Simulation summary

With B3LYP, we obtain for Rb$_2$NaGaI$_4$ [P2/m] (at 1 gigapascals) a calculated minimum direct band gap of 4.329 eV.